Simulation summary

ordered CdS0.5Se0.5 (space group P-4m2), -1% uniaxial strain along [001] by PBEsol -> mean transverse strain ε_trans 0.419 %
chalcopyrite AgInS2 by PBE0@PBE -> calculated minimum vertical band gap 2.079 eV [experimental value: band gap 1.87 eV (tetragonal chalcopyrite)]
C15 LaAl2 by SCAN -> N(E) within ~0.2 eV of EF 0.571 states/eV per atom
rhombohedral BaTiO3 (space group R3m), -3% uniaxial strain along [0001] by LDA (remark: doubtful: the result may have an error that comes from the set-up or the analysis) -> electron band mass 0.81 m₀ [experimental value: BaTiO3 (P4mm): electron mass 6.5 m_e (n-type)]